Computed values

According to DFT-HSE06, Sn7LiRh4 [P1, no. 1] (middle pair) has an electronic density of states near the Fermi level (within about 0.4 eV) of 0.360 states/eV per atom. At the DFT-r2SCAN level, bromine at the selenium position (4-fold site) in BiMo6Se8 [R-3, no. 148] (1 in 16) (remark: doubtful: the cells may differ in a second way, such as a distortion that only some of them made, so their differences needn't come from the stated change) shows an electronic density of states near the Fermi level (within about 0.4 eV) of 0.312 states/eV per atom. According to DFT-PBEsol, a (11-20)-oriented surface of CaGeSeO6 [P312, no. 149] (4.9 Å film) has a γ_surf of 0.8 J/m². According to DFT-HSE06, the (010) surface of MgHgS2 [Cm] (9.4 Å film) (remark: doubtful: it includes the strain energy of another functional's geometry) has a γ_surf of 0.4 J/m².